Calculated properties

When the reaction O-[C10H23Si]* + HfCp(NMe2)3 → O-Hf(C5H5)(NMe2)2* + [C10H23Si]NMe2 (HfCp(NMe2)3 = (cyclopentadienyl)tris(dimethylamido)hafnium) at a full inhibitor layer of (dimethylamino)dimethyl(octyl)silane (bound by SiMe2(nOct)(NMe2) + H* → SiC10H23* + C2H7N; 2.8 per nm²) on amorphous SiO2 surface bearing 4.1 OH groups per nm² (1.45 nm² periodic slab, gas held at 10 Pa) is calculated with transition-state theory on ωB97M-V//r2SCAN+rVV10 (remark: not checked against measurements; a higher saddle may lie on the way; a spectator ligand has slipped on or left its metal; an unconfirmed saddle; one patch of a glass that a learned potential made; the separated products may be too high; the slab has a lower form; with estimated vibrations), the log10 of the net rate per site in s⁻¹ at 150 °C, ignoring competing reactions is -30.0, the log10 of the net rate per site in s⁻¹ at 250 °C, ignoring competing reactions is -25.2 and the log10 of the net rate per site in s⁻¹ at 350 °C, ignoring competing reactions is -21.9.

When bis(acetylacetonato)dicarbonylruthenium adsorbed on clean (100)-oriented TiN surface (cell footprint 1.78 nm²) is calculated with RPBE//r2SCAN+rVV10 (remark: not checked against measurements; the adsorbed molecule has a nearly broken bond), the ΔE_ads for the molecularly adsorbed state (negative = stable) is -0.29 eV.